Computed values

Q: What does HISS give for GaIn₄As₂P₃ in R3m, no. 160?
A: The average electron effective mass is 0.10 m_e.

Q: What does r²SCAN+rVV10 give for Mn₂Ge₂STe₃ in R3m, no. 160 (remark: not the ground state)?
A: The spin polarization near the Fermi level is 96.26 % and the max. atomic spin moment m_s is 4.556 Bohr magnetons.

Q: What does SCAN+rVV10 give for WZr₂Si₆ in C222, no. 21 (at the lattice parameters of Ta₂WSi₆)?
A: The density of states within about 0.2 eV of the Fermi energy is 0.214 states/eV per atom.

Task: estimate the r2SCAN result for InCd₂LiS₄ in I-42m, no. 121.
Answer: heat of formation -0.99 eV/atom

Q: What does r2SCAN give for L12 Fe₃Ge (+0.8% (001) biaxial strain)?
A: The computed energy band gap is 0.00 eV.

Q: What does PBEsol+SOC give for SnMn₂CdO₆ in R3, no. 146?
A: The max. atomic spin moment m_s is 4.325 Bohr magnetons and the largest magnitude of the atomic orbital moment μ_L is 0.021 Bohr magnetons.

Q: What does rVV10 give for SnVS₂Se₂ in P-3m1, no. 164 (-1% (0001) biaxial strain)?
A: The strain component in the direction normal to (0001) is 0.892 %.

Task: estimate the MACE-MPA-0 (machine-learned potential) result for NbBiPb₂O₆ in C2/m, no. 12.
Answer: heat of formation -1.79 eV/atom